Computed values

Cu-doped Σ9 (221)[1-10] symmetric tilt grain boundary in bcc Mo, substituted for Mo, areal solute concentration 1.12 atoms/nm²
functional: r2SCAN + Landauer transport
remark: this method missed its lab check on pure metals' clean boundaries; may not be converged
solute contribution to the specific grain boundary resistance: -0.040 fΩ m²
Sharvin-corrected specific resistance: 0.853 fΩ m²
electron reflection coefficient R (mean): 50.5 %
areal Landauer conductance: 0.5919 ×10¹⁵ S/m²

titanium substituting for Al at the Σ3 (112)[1-10] symmetric tilt grain boundary in L1₂ Al3Sc, 1.22 solutes per nm² of boundary
functional: LAK + Landauer transport
remark: the same calculation in r2SCAN missed its lab check on pure metals' clean boundaries; may not be converged
solute contribution to the specific grain boundary resistance: -0.020 fΩ m²
Sharvin-corrected specific resistance: 1.75 fΩ m²
electron reflection coefficient R (mean): 49.6 %
areal Landauer conductance: 0.2829 ×10¹⁵ S/m²

Ag-doped Σ3 (112)[1-10] symmetric tilt grain boundary of fcc Ir, substituted for Ir, areal solute concentration 5.52 atoms/nm²
functional: LAK + Landauer transport
remark: the same calculation in r2SCAN missed its lab check on pure metals' clean boundaries; may not be converged
solute contribution to the specific grain boundary resistance: 0.233 fΩ m²
Sharvin-corrected specific resistance: 0.836 fΩ m²
electron reflection coefficient R (mean): 62.2 %
areal Landauer conductance: 0.7440 ×10¹⁵ S/m²

Ti-substituted Σ5 (210)[001] STGB (Al site) of CsCl-type NiAl, 5.45 solutes per nm² of boundary
functional: LAK + Landauer transport
remark: the same calculation in r2SCAN missed its lab check on pure metals' clean boundaries; may not be converged
solute contribution to the specific grain boundary resistance: 0.551 fΩ m²
Sharvin-corrected specific resistance: 1.40 fΩ m²
electron reflection coefficient R (mean): 58.7 %
areal Landauer conductance: 0.4188 ×10¹⁵ S/m²

Σ7(321)[-111] symmetric tilt GB of CsCl-type RuAl with Mn replacing Al, 3.0 solutes per nm² of boundary
functional: LDA + Landauer transport
remark: the same calculation in r2SCAN missed its lab check on pure metals' clean boundaries; the solute hardly binds there; the solute's site lies off the boundary plane; what a magnetic solute adds depends strongly on the functional; may not be converged
solute contribution to the specific grain boundary resistance: 0.41 fΩ m²
Sharvin-corrected specific resistance: 1.47 fΩ m²
electron reflection coefficient R (mean): 66.8 %
areal Landauer conductance: 0.4546 ×10¹⁵ S/m²

Cl at the Σ3 (111)[1-10] STGB in bcc W, interstitial solute, N/A = 1.44 nm⁻²
functional: LAK + Landauer transport
remark: the same calculation in r2SCAN missed its lab check on pure metals' clean boundaries; may not be converged
solute contribution to the specific grain boundary resistance: -0.24 fΩ m²
Sharvin-corrected specific resistance: 1.44 fΩ m²
electron reflection coefficient R (mean): 51.5 %
areal Landauer conductance: 0.3576 ×10¹⁵ S/m²

P impurity at the fcc Cu Σ9 (114)[1-10] symmetric tilt GB, substituted for Cu, areal solute concentration 3.69 atoms/nm²
functional: PBEsol + Landauer transport
remark: the same calculation in r2SCAN missed its lab check on pure metals' clean boundaries; a lower structure may exist; may not be converged
solute contribution to the specific grain boundary resistance: 0.248 fΩ m²
Sharvin-corrected specific resistance: 0.366 fΩ m²
electron reflection coefficient R (mean): 29.3 %
areal Landauer conductance: 0.8019 ×10¹⁵ S/m²

tungsten at the (001) twist boundary (Σ5) of fcc rhodium, substituted for Rh, areal solute concentration 2.77 atoms/nm²
functional: r2SCAN + Landauer transport
remark: this method missed its lab check on pure metals' clean boundaries; the solute changed the boundary's structure; may not be converged
solute contribution to the specific grain boundary resistance: 0.098 fΩ m²
Sharvin-corrected specific resistance: 0.496 fΩ m²
electron reflection coefficient R (mean): 54.1 %
areal Landauer conductance: 1.092 ×10¹⁵ S/m²